Computed values

## pristine Cu(111), C atom (bonded to 3 H and N; one of 4 alike) of intact adsorbed SiH2(NMe2)2, surface coverage 1.14 nm⁻²
PBEsol ΔSCF on r²SCAN+rVV10 geometries results
remark: its lab check passed, but had no case like this; the hole is probably overscreened in this small cell
C 1s binding energy (referenced to the Fermi level, calibrated to one measured line): 285.86 eV

## H2* → 2 H* over MeCp-covered Ir(211) at a MeCp density of 2.2 nm⁻², surface cell area 1.82 nm²
r²SCAN+rVV10//rev-vdW-DF2 results
remark: the same calculation in rev-vdW-DF2 missed its lab check on clean surfaces' barriers; the barrier may be too high, as the path starts above the reactants' lowest state; the saddle is mainly another motion than the bond's breaking
E_a of the reverse step, with the products adsorbed apart as the reference: 1.67 eV
transition-state energy relative to the gas-phase reactant: 0.31 eV

## near-interface oxygen vacancy in a-HfO2/a-Al2O3, 3.0 Å deep in the a-Al2O3 layer measured from interface 1, bonded to 3 Al
HSE06 hybrid DFT results
remark: one site in one model; shallow levels aren't counted; a lower structure may be missing
stable charge state at the a-HfO2 VBM: 2 e
q at E_F = E_CBM of amorphous HfO2: 0.00 e

## α-quartz SiO2(0001) with 9.7 geminal silanols/nm² and 5.6 added HF/nm², one impact of a neutral 25 eV Ar atom, normal incidence, aimed 0.1 Å from the highest Si atom, on a line passing 0.63 Å from O 3.1 Å above the top and 0.63 Å from H 2.6 Å above the top, slab at 0 K
r2SCAN meta-GGA results
remark: not checked against measurements; a longer run might end differently; one trajectory, not a mean
reaction energy for initial slab + free projectile → relaxed slab + outgoing species at rest: 2.05 eV

## CaO (100) surface, no adsorbates, reaction Ca* + 2 HCl(g) + CO(g) → Ca vacancy holding 2 H + CaCl2(CO)(g) at a top Ca atom (originally bonded to 5 O), 1.37 nm² surface cell
HSE06-D3(BJ)//r²SCAN+rVV10 results
remark: not checked against measurements
overall reaction energy, normalised to the number of atoms removed: -0.07 eV

## Ga2O3 in the amorphous phase, O atom (bonded to 3 Ga; 3.65 Å from the defect) at an O vacancy (charge 0; the missing O was bonded to 3 Ga; nearest metals Ga at 2.1 Å, Ga at 2.1 Å, Ga at 2.3 Å, Ga at 3.0 Å and Ga at 3.2 Å)
r2SCAN meta-GGA results
remark: not checked against measurements; a learned potential made the glass; with the core hole its sign may differ
initial-state O 1s binding energy relative to the average for oxygen in the defect-free film: 0.24 eV
initial-state chemical shift of the O 1s XPS binding energy from the same atom's defect-free value: 0.21 eV

## gaseous IrCp, name: (cyclopentadienyl)iridium
G0W0@ωB97X-D3(BJ)//ωB97X-D3(BJ) results
remark: not checked against measurements
binding energy of occupied level 1, counted from the highest, with levels of like energy grouped: 6.5 eV
binding energy of occupied level 2, counted from the highest, with levels of like energy grouped: 6.6 eV
binding energy of occupied level 3, counted from the highest, with levels of like energy grouped: 7.3 eV
binding energy of occupied level 4, counted from the highest, with levels of like energy grouped: 7.6 eV
binding energy of occupied level 5, counted from the highest, with levels of like energy grouped: 7.9 eV
binding energy of occupied level 6, counted from the highest, with levels of like energy grouped: 8.1 eV

## Ta3N5 in Cmcm, Ir on Ta's site, on the 8f site with 6 N neighbours at a mean 2.09 Å
r²SCAN with HSE06 band edges results
remark: a charge may not be stable; a further charge may be stable
most positive stable charge: 6 e